Computed values

P63/mmc Co(10-10) on Imm2 SrSi6N8(010) by r2SCAN+rVV10 → shortest distance across 2.00 Å, interface dipole -0.0162 eV